DFT results

Crystal & Symmetry & Method & Remark & Result & expt. \\
\hline
AlTiSe3 & P63/mmc & r²SCAN+rVV10 & the magnetic order is undecided & maximum atomic magnetic moment μ$_{max}$ 0.78 Bohr magnetons; saturation magnetic polarisation J$_{s}$ 0.10 T; magnitude of the spin polarization at the Fermi level 79 %; E(lowest non-FM order) − E(FM) 0.0 meV per magnetic atom & - \\
Sc$_{6}$V$_{6}$C$_{2}$NH & No. 46 & r²SCAN & - & volume 15.6 Å³ per atom & - \\
AuOsTiSc & No. 129 & PBEsol & - & enthalpy of formation -0.57 eV atom⁻¹ & - \\
Ir$_{3}$Fe & No. 194 & r²SCAN & - & enthalpy of formation -0.07 eV atom⁻¹ & - \\
SnCoF$_{7}$ & No. 20 & r²SCAN+U+rVV10 & - & total magnetic moment per atom 0.00 μ_B/atom & - \\
half-Heusler IrTiSb & - & r²SCAN & - & total magnetic moment per atom 0.00 μ_B/atom & - \\
Mo$_{3}$N$_{4}$ & No. 51 & r²SCAN & - & volume 10.9 Å³ per atom & - \\
ScTiMn3Fe & C2/m & r²SCAN & - & enthalpy of formation -0.07 eV atom⁻¹ & - \\
Fe6IrO12 & R-3 & r²SCAN & - & volume 10.1 Å³ per atom & - \\
Ga$_{2}$CoCr$_{2}$ & No. 139 & BEEF-vdW & - & mass density 7.89 g/cm3; energy above the convex hull of competing phases 36 meV atom⁻¹; density of states at the Fermi energy 0.63 per eV per atom & - \\
La$_{7}$As$_{8}$ & No. 2 & r²SCAN+rVV10 & - & volume 28.9 Å³ per atom & - \\
NiBO$_{2}$ & No. 122 & HSE06 & - & total magnetic moment per atom 0.25 μ_B/atom & - \\
V$_{2}$O$_{5}$ (vanadia) & No. 150 & r²SCAN+rVV10 & - & enthalpy of formation -2.41 eV atom⁻¹ & V2O5 (Pmmn): formation enthalpy -1558 kJ/mol, or -2.3064 eV/atom (298 K) \\
Co7PtB & F-43m & r²SCAN & - & bulk modulus 225 GPa & - \\
GaInGe$_{2}$Te & No. 20 & r²SCAN+rVV10 & - & volume 27.7 Å³ per atom & - \\
Pt$_{7}$Ni$_{9}$ & No. 166 & r²SCAN & - & maximum atomic magnetic moment μ$_{max}$ 1.01 Bohr magnetons; saturation magnetic polarisation J$_{s}$ 0.53 T; magnitude of the spin polarization at the Fermi level 49 %; E(lowest non-FM order) − E(FM) 16 meV per magnetic atom & - \\
VIrBi$_{2}$Te$_{6}$ & No. 4 & r²SCAN+rVV10 & the magnetic order is undecided & maximum atomic magnetic moment μ$_{max}$ 2.46 Bohr magnetons; saturation magnetic polarisation J$_{s}$ 0.12 T; magnitude of the spin polarization at the Fermi level 17 %; E(lowest non-FM order) − E(FM) 0.0 meV per magnetic atom & - \\
brownmillerite-type C2A & - & r²SCAN & - & bulk modulus 155 GPa & - \\
As$_{2}$Se$_{3}$ (arsenic(III) selenide) & No. 166 & r²SCAN+D4 & - & mass density 5.53 g/cm3; energy above the convex hull of competing phases 43 meV atom⁻¹ & As2Se3 (amorphous): density 4.62 g/cm³ (290 K) \\
ZnCdTe$_{2}$ & No. 115 & r²SCAN+rVV10 & - & bulk modulus 47 GPa & - \\
Cu2ScO4 & C2/c & spin-polarised G₀W₀@HSE06 (with r²SCAN+U's spin-orbit coupling added) & - & energy separation between spin-up and spin-down conduction band minima from one-shot GW on HSE06 with spin-orbit interaction 0.00 eV; fundamental gap from one-shot GW on top of HSE06 including spin–orbit effects 2.35 eV; E(lowest empty d) − E$_{CBM}$ (G₀W₀/HSE06 + SOC) 0.00 eV & - \\
Co$_{4}$BaN$_{2}$ & No. 2 & r²SCAN & the magnetic order is undecided & total magnetic moment per atom 1.09 μ_B/atom & - \\
LaCs$_{2}$F$_{5}$ & No. 63 & PBE0 & - & enthalpy of formation -3.59 eV atom⁻¹ & - \\
Ti$_{3}$SiO$_{6}$ & No. 57 & r²SCAN+U & - & mass density 4.13 g/cm3 & - \\